Computed values

cyclic C(CH2CH3)CH2CH2CH2CH adsorbed on the Rh(211) surface by rev-vdW-DF2 => smallest bond length between C of the adsorbate and Rh of the surface 2.14 Å, smallest bond length between H of the adsorbate and Rh of the surface 1.98 Å, length of the longest C-C bond within the adsorbed species 1.54 Å, C–H bond length in the adsorbate 1.14 Å